{"formula": "subsurface Cl interstitial in CoSi(100) (Co/Si termination)", "case": "1.3 Cl nm⁻², minimum-energy site for 2.15 Å ≤ depth ≤ 4.3 Å", "xc": "rev-vdW-DF2", "remark": "metastable, as a structure with a displaced host atom lies over 1 eV lower", "z(Cl) − z(top atoms of clean surface) [Å]": -3.29, "d_min(Cl–Co) [Å]": 1.97, "d_min(Cl–Si) [Å]": 2.09, "Bader net atomic charge Q(Cl) [e]": -1.02}
{"formula": "the transition state for diffusion of Cl into the Si/Ti-terminated C54-TiSi2(131) surface", "case": "axes a < b < c, 1.4 Cl atoms/nm², between its most stable site on the surface and that 2.15 to 4.3 Å deep", "xc": "rev-vdW-DF2", "remark": "the saddle leads to a state with a displaced host atom", "z(Cl) − z(top atoms of clean surface) [Å]": -3.50, "d_min(Cl–Ti) [Å]": 2.27, "d_min(Cl–Si) [Å]": 2.37, "Bader net atomic charge Q(Cl) [e]": -0.86}